formula & symmetry & case & theory & remark & work function [eV] \\
\hline
Cu2 Pd1 Sn4 & R-3m & (10-11) surface plane, 7.3-Å-thick slab & DFT-LDA & - & 4.31 \\
Si1 Ti5 & R32 & (10-10) surface plane, 7.2-Å-thick slab & DFT (PBEsol) & - & 3.50 \\
Ca1 Sc1 Se2 & P4/mmm & (110) surface plane, 5.6-Å-thick slab & optPBE-vdW & - & 2.95 \\
Cu1 In3 La3 Pd2 & P-62m & (10-10) surface plane, 19.7-Å-thick slab & HSE06 hybrid DFT & - & 2.66 \\
Ga2 In2 La3 & C2/m & (010) surface plane, 8.3-Å-thick slab & DFT (PBEsol) & - & 3.20 \\
Al1 Mn1 Si1 & I4mm & (110) surface plane, 4.2-Å-thick slab & vdW-DF-C09 & - & 4.29 \\
La2 Pd2 Te1 & P4/mbm & (100) surface plane, 3.9-Å-thick slab & r2SCAN meta-GGA & - & 3.40 \\
Ge2 V3 W3 & R32 & (10-10) surface plane, 7.9-Å-thick slab & DFT (PBEsol) & - & 4.27 \\
RuRh2Co & R-3m & (11-20) surface, 7.9 Å film & DFT (PBEsol) & - & 4.47 \\
SrPuO4 & R-3m & (11-20) surface, 7.8 Å film & MS-B86bl & doubtful & 3.65 \\
Ag1 Au1 In1 & I4mm & (110) surface plane, 12.6-Å-thick slab & r2SCAN+SOC & - & 4.51 \\
TaW2Mo2 & R-3m & (0001) surface, 4.6 Å film & vdW-DF-cx & - & 3.56 \\
P1 Sb2 Y3 & I4/mmm & (100) surface plane, 6.3-Å-thick slab & DFT (PBEsol) & - & 3.89 \\
Li2 O3 Pt1 & C2/m & (010) surface plane, 13.5-Å-thick slab & r2SCAN+rVV10 & - & 5.31 \\
Ga1 La1 Pd2 & P6_3/mmc & (10-10) surface plane, 7.6-Å-thick slab & DFT (PBEsol) & - & 3.44 \\
Si2 V2 W1 & P4/mbm & (100) surface plane, 19.3-Å-thick slab & DFT-LDA & - & 4.66 \\
Ca2 Ga1 Pd2 & C2/c & (010) surface plane, 11.3-Å-thick slab & DFT (PBEsol) & - & 3.29 \\
Na2 Ni1 O2 Rb1 & I4/mmm & (100) surface plane, 6.9-Å-thick slab & DFT (PBEsol) & - & 2.15 \\
Cu1 Mg4 Zn1 & - & (100)-oriented slab, around 13 angstroms thick, outermost magnesium swapped out for indium & DFT (PBEsol) & - & 4.18 \\
Ga5 Rh1 Zr3 & P-62m & (10-10) surface plane, 22.9-Å-thick slab & r2SCAN meta-GGA & - & 3.59 \\
As1 Ir1 Sb1 & P2_1/c & (010) surface plane, 9.5-Å-thick slab & HSEsol & - & 4.97 \\
Ba3 Rh1 & Cmcm & (110) surface plane, 12.2-Å-thick slab & HSE06 hybrid DFT & - & 2.32 \\
Ga1 Pd1 Ru1 Zn1 & F-43m & (110) surface plane, 8.5-Å-thick slab & HSE06 hybrid DFT & - & 4.64 \\
NbPtCu & - & (11-20) film, about 9 Å thick, with Mn for the outermost Cu & r2SCAN meta-GGA & - & 4.62 \\
Pt8 Ru1 & I4/mmm & (110) surface plane, 17.6-Å-thick slab & r2SCAN meta-GGA & - & 5.66 \\
Hf2 Mg1 S4 & C2/m & (001) surface plane, 5.5-Å-thick slab & mBEEF & doubtful & 5.51 \\
YIrBi & P-62m & (10-10) surface, 6.6 Å film & r2SCAN meta-GGA & - & 3.13 \\
Ni4 Pd1 & C2/m & (100) surface plane, 10.8-Å-thick slab & DFT-LDA & - & 4.91 \\
Ti4TaRu & C2/m & (010) surface, 8.9 Å film & r2SCAN+D3(BJ)+SOC & - & 4.47 \\
C2 Ga1 Ge1 V4 & P-6m2 & (11-20) surface plane, 7.3-Å-thick slab & HSE12 & - & 3.91 \\
NbWMo4 & Cmm2 & (010) surface, 8.9 Å film & HSE12s+SOC & - & 4.66 \\
B1 Mn2 & I4/mcm & (100) surface plane, 7.5-Å-thick slab & DFT-LDA & doubtful: the pseudopotential, basis or grid may have caused an error & 2.97 \\